DFT results

We ran r²SCAN on an O atom (bonded to 3 In and 1 Zn; 2.69 Å from the defect) at an O vacancy (charge 0; the missing O was bonded to 3 In and 1 Ga; nearest metals In at 1.7 Å, Ga at 1.8 Å, In at 2.4 Å, In at 2.6 Å and Zn at 3.3 Å) in low-density a-InGaZnO4 model with ρ = 5.53 g·cm⁻³ (remark: such values missed their lab check; a learned potential made the glass; the sign means little, as η is near 1) and found that its quadrupole coupling C_Q of ¹⁷O is -2.53 MHz and its field-gradient asymmetry η is 0.92.

When an O atom (bonded to 1 In, 1 Ga and 1 Zn; 3.89 Å from the defect) at an O vacancy (charge 0; the missing O was bonded to 3 In and 1 Zn; nearest metals In at 1.8 Å, In at 2.0 Å, Zn at 2.1 Å, In at 2.6 Å and Ga at 3.3 Å) in amorphous In-Ga-Zn oxide (In:Ga:Zn = 2:1:1) is calculated with LAK on r2SCAN geometries (remark: such values missed their lab check; a learned potential made the glass), the quadrupole coupling C_Q of ¹⁷O is 3.80 MHz.

When an O atom (bonded to 1 In, 1 Ga and 2 Zn at 1.80 to 2.22 Å) in amorphous InGaZnO_x (In/Ga/Zn molar ratio 5/1/3) (sample 2, generated by quenching, no defect introduced) is calculated with LAK on r2SCAN geometries (remark: such values missed their lab check; a learned potential made the glass), the quadrupole coupling C_Q of ¹⁷O is -2.38 MHz.

When an O atom (bonded to 4 Zn at 1.89 to 2.19 Å) in amorphous In-Ga-Zn oxide (In:Ga:Zn = 1:1:4) (defect-free, quenched sample 3) is calculated with LAK on r2SCAN geometries (remark: such values missed their lab check; a learned potential made the glass; the sign means little, as η is near 1), the quadrupole coupling C_Q of ¹⁷O is -2.56 MHz.

When an O atom (bonded to 3 In and 1 Zn at 2.12 to 2.19 Å) in amorphous InGaZnO_x (In/Ga/Zn molar ratio 5/1/6) (sample 2, generated by quenching, no defect introduced) is calculated with HSE06 on r2SCAN geometries (remark: such values missed their lab check; a learned potential made the glass; the sign means little, as η is near 1), the quadrupole coupling C_Q of ¹⁷O is -3.64 MHz.

We ran r²SCAN on an O atom (bonded to 1 In, 1 Ga and 2 Zn; 3.11 Å from the defect) at interstitial H (charge -1; as H on metal; nearest metals Ga at 1.6 Å, Ga at 2.4 Å, In at 2.4 Å, Zn at 2.5 Å and Zn at 3.2 Å) in amorphous InGaZnO_x (In/Ga/Zn molar ratio 1/1/2) (remark: such values missed their lab check; a learned potential made the glass; usually not the lowest form at this charge) and found that its quadrupole coupling C_Q of ¹⁷O is 3.65 MHz and its field-gradient asymmetry η is 0.76.

We ran r²SCAN on an O atom (bonded to 4 Zn; 3.27 Å from the defect) at interstitial H (charge -1; as H on metal; nearest metals Zn at 1.6 Å, In at 2.1 Å, Zn at 2.6 Å, Zn at 3.2 Å and Zn at 3.2 Å) in amorphous indium-zinc oxide (1:5 In:Zn) (remark: such values missed their lab check; a learned potential made the glass; usually not the lowest form at this charge) and found that its quadrupole coupling C_Q of ¹⁷O is -2.30 MHz and its field-gradient asymmetry η is 0.83.